Simulation summary

the gas-phase dissociation Pt(CO)2(OH2)⁺ → Pt(CO)(OH2) + CO⁺ | ωB97M-V//ωB97X-D3(BJ) (remark: not checked against measurements; a structure keeps a stray imaginary mode) | dissociation energy at 0 K: 7.32 eV
gas-phase dissociation TiCl3(NMe2)⁻ → TiCl3 + NMe2⁻ | ωB97M-V//ωB97X-D3(BJ) (remark: not checked against measurements) | dissociation energy at 0 K: 4.76 eV
the gas-phase dissociation Au(PMe3)⁺ → Au⁺ + PMe3 | ωB97M-V//ωB97X-D3(BJ) (remark: not checked against measurements; unsure, as CCSD(T) disagrees) | dissociation energy at 0 K: 4.61 eV
fragmentation of gaseous RhH(PF₃)⁺ to Rh(PF₃)⁺ and a neutral H atom | ωB97M-V//ωB97X-D3(BJ) (remark: not checked against measurements; unsure, as CCSD(T) disagrees) | dissociation energy at 0 K: 2.50 eV
gas-phase dissociation Ga(tBu)3⁺ → Ga(tBu)2 + tBu⁺ | ωB97M-V//ωB97X-D3(BJ) (remark: not checked against measurements) | dissociation energy at 0 K: 1.93 eV
gas-phase dissociation MeNO2⁺ → CH2NO2 + H⁺, parent molecule: nitromethane | ωB97M-V//ωB97X-D3(BJ) (remark: not checked against measurements) | dissociation energy at 0 K: 6.68 eV
gas-phase dissociation TiCp⁻ → Ti⁻ + Cp | ωB97M-V//ωB97X-D3(BJ) (remark: not checked against measurements; unsure, as CCSD(T) disagrees; a ground state's spin is unsure) | dissociation energy at 0 K: 3.86 eV
gas-phase dissociation Sn(vinyl)3⁺ → Sn(vinyl)2 + C2H3⁺ | ωB97M-V//ωB97X-D3(BJ) (remark: not checked against measurements) | dissociation energy at 0 K: 4.11 eV
gas-phase reaction WCl₂Br₂⁻ → WClBr₂⁻ + Cl | ωB97M-V//ωB97X-D3(BJ) (remark: not checked against measurements) | dissociation energy at 0 K: 4.18 eV
gas-phase bond cleavage in VOCl₂⁻ yielding VCl₂ + O⁻ | ωB97M-V//ωB97X-D3(BJ) (remark: not checked against measurements; unsure, as CCSD(T) disagrees) | dissociation energy at 0 K: 6.99 eV
gas-phase bond cleavage in VF₅⁻ yielding VF₄ + F⁻ | ωB97M-V//ωB97X-D3(BJ) (remark: not checked against measurements; a structure keeps a stray imaginary mode) | dissociation energy at 0 K: 3.55 eV
dissociation of gaseous SiHFClI⁺ into SiHFI and Cl⁺ | ωB97M-V//ωB97X-D3(BJ) (remark: not checked against measurements) | dissociation energy at 0 K: 7.99 eV
gas-phase reaction RuH(CO)₃⁻ → Ru(CO)₃⁻ + H | ωB97M-V//ωB97X-D3(BJ) (remark: not checked against measurements; unsure, as CCSD(T) disagrees) | dissociation energy at 0 K: 3.14 eV
gas-phase dissociation TiMeF3⁺ → TiMeF2 + F⁺ | ωB97M-V//ωB97X-D3(BJ) (remark: not checked against measurements) | dissociation energy at 0 K: 13.02 eV
the gas-phase dissociation GeH2(NMe3)⁻ (in loosely held pieces) → GeH(NMe3)⁻ (as loosely held pieces) + H | ωB97M-V//ωB97X-D3(BJ) (remark: not checked against measurements) | dissociation energy at 0 K: 2.88 eV
the gas-phase dissociation Ga(NCO)2⁺ → Ga(NCO)⁺ + NCO | ωB97M-V//ωB97X-D3(BJ) (remark: not checked against measurements) | dissociation energy at 0 K: 3.81 eV
unimolecular decomposition GaH(NH₂)₂⁻ → NH₂ + GaH(NH₂)⁻ in vacuum | ωB97M-V//ωB97X-D3(BJ) (remark: not checked against measurements; the ion is at best metastable) | dissociation energy at 0 K: 2.30 eV
the gas-phase dissociation SnCl4(py)⁺ (in loosely held pieces) → SnCl4 + pyridine⁺, py: pyridine | ωB97M-V//ωB97X-D3(BJ) (remark: not checked against measurements; DFT may falsely share the charge between the ion's pieces) | dissociation energy at 0 K: 0.38 eV
fragmentation of gaseous HCNH⁺ to HNC⁺ and a neutral H atom, parent molecule: iminomethyl radical | ωB97M-V//ωB97X-D3(BJ) (remark: not checked against measurements) | dissociation energy at 0 K: 6.48 eV
elimination of neutral NH₃ from gaseous GaCl₂(NH₃)⁻ (a loosely bound anionic complex) to form GaCl₂⁻ | ωB97M-V//ωB97X-D3(BJ) (remark: not checked against measurements) | dissociation energy at 0 K: 0.27 eV
the gas-phase dissociation AlMe2(NEtMe)⁻ → AlMe(NEtMe) + CH3⁻ | ωB97M-V//ωB97X-D3(BJ) (remark: not checked against measurements; the ion is at best metastable) | dissociation energy at 0 K: 3.34 eV
the gas-phase dissociation WHF4⁺ → WHF3 + F⁺ | ωB97M-V//ωB97X-D3(BJ) (remark: not checked against measurements) | dissociation energy at 0 K: 13.26 eV
the gas-phase dissociation InH2(iPr)⁻ → InH2⁻ + iPr | ωB97M-V//ωB97X-D3(BJ) (remark: not checked against measurements) | dissociation energy at 0 K: 1.44 eV
fragmentation of gaseous AsF₂Cl⁺ to AsF₂⁺ and a neutral Cl atom | ωB97M-V//ωB97X-D3(BJ) (remark: not checked against measurements) | dissociation energy at 0 K: 1.04 eV
gas-phase dissociation TiF4(NH3)⁻ → TiF3(NH3)⁻ (as loosely held pieces) + F | ωB97M-V//ωB97X-D3(BJ) (remark: not checked against measurements; a ground state's spin is unsure; spin-contaminated) | dissociation energy at 0 K: 6.27 eV
gas-phase dissociation MoCl3(NCMe)2⁻ (in loosely held pieces) → MoCl2(NCMe)2 + Cl⁻, NCMe: acetonitrile | ωB97M-V//ωB97X-D3(BJ) (remark: not checked against measurements) | dissociation energy at 0 K: 1.62 eV
gas-phase dissociation BF3(NHMe2)⁺ (in loosely held pieces) → BF3 + HNMe2⁺ | ωB97M-V//ωB97X-D3(BJ) (remark: not checked against measurements) | dissociation energy at 0 K: 0.21 eV
gas-phase bond cleavage in InCl₂⁻ yielding InCl + Cl⁻ | ωB97M-V//ωB97X-D3(BJ) (remark: not checked against measurements) | dissociation energy at 0 K: 1.59 eV
the gas-phase dissociation PHBr⁺ → PBr⁺ + H | ωB97M-V//ωB97X-D3(BJ) (remark: not checked against measurements) | dissociation energy at 0 K: 3.11 eV
fragmentation of gaseous SnF₂Br⁺ to SnF₂⁺ and a neutral Br atom | ωB97M-V//ωB97X-D3(BJ) (remark: not checked against measurements) | dissociation energy at 0 K: 2.75 eV
the gas-phase dissociation RhF3⁻ → RhF2 + F⁻ | ωB97M-V//ωB97X-D3(BJ) (remark: not checked against measurements; a ground state's spin is unsure) | dissociation energy at 0 K: 2.78 eV
gas-phase dissociation Ta(NtBu)H⁻ → TaH + NtBu⁻ | ωB97M-V//ωB97X-D3(BJ) (remark: not checked against measurements; a ground state's spin is unsure) | dissociation energy at 0 K: 6.51 eV